Computed values

With r2SCAN meta-GGA, we obtain for the random-alloy phase of Mn3Ni0.75Cu0.25N (space group No. 221) a mean magnitude of m_s(Mn) inside atomic spheres of 3.05 Bohr magnetons and a mean magnitude of m_s(Ni) inside atomic spheres of 0.46 Bohr magnetons.

With r2SCAN+U, we obtain for the random-alloy phase of Fe0.75Ni0.25Ta2O6 (space group No. 136) a mean magnitude of m_s(Fe) inside atomic spheres of 3.48 Bohr magnetons and a mean magnitude of m_s(Ni) inside atomic spheres of 1.72 Bohr magnetons.